Calculated properties

TbCuSb2 in P4/nmm by r2SCAN → density 8.46 g/cc, E_compound − E_competing phases -6 meV atom⁻¹, density of states at the Fermi level 0.29 per eV per atom